Computed values

With r2SCAN-D4/SMD//B3LYP-D4, we obtain for Si–O bond cleavage in SiF₃-OSiF₃ (a cluster model of SiO₂) by OH⁻ in aqueous solution (3 extra explicit H2O, [etchant] = 1 M, associative pathway) (remark: this method missed its lab check; the change with temperature is unreliable) a log10 of the Eyring rate per bond in s⁻¹ (80 °C, 1 mol/L of etchant) of 5.7.
Calculations on the aqueous oxidation of the Si-Si bond of SiF3-SiH3 (a cluster model of silicon) by H2O2 (3 further explicit waters, etchant at 1 mol/L, multistep oxidation) with DLPNO-CCSD(T)/CBS//B3LYP-D4 plus ωB97M-V/SMD solvation (remark: this method missed its lab check; the change with temperature is unreliable) yield a log10 of the Eyring rate per bond in s⁻¹ (80 °C, 1 mol/L of etchant) of 1.6.
Calculations on the Si-O bond-breaking step in wet etching of Sn silicate by aqueous H₃PO₄ (cluster model Si(OH)₃-OSn(OH)₃) (3 extra explicit H2O, [etchant] = 1 M, associative pathway) with PBE0-D3(BJ)/SMD//B3LYP-D4 (remark: this method missed its lab check; the change with temperature is unreliable; the metal has fewer neighbors than in many solids, so may react far more easily than its film; the metal may hold too few waters; forms with a further bridge, which can be much lower, were left out) yield a log10 of the Eyring rate per bond in s⁻¹ (80 °C, 1 mol/L of etchant) of 4.6 and a log10 of the Eyring rate per bond in s⁻¹ (160 °C, 1 mol/L of etchant) of 6.1.
Calculations on the aqueous cleavage of the Ge-Si bond of Ge(OSiH3)(SiH3)2-SiH3 (a cluster model of SiGe under its native oxide) by water (in neat water with 3 additional explicit waters, direct route without adduct formation) with PBE0-D3(BJ)/SMD//B3LYP-D4 (remark: this method missed its lab check; the change with temperature is unreliable; ωB97M-V's barriers for Ge and SiGe are far above those from measured etch rates) yield a log10 of the Eyring rate per bond in s⁻¹ (80 °C, in pure water) of -12.2 and a log10 of the Eyring rate per bond in s⁻¹ (160 °C, in pure water) of -9.1.